- K2Ni2O3 (I213): r2SCAN+U D_calc 2.98 g/cm^3, energy relative to competing phases 159 meV/atom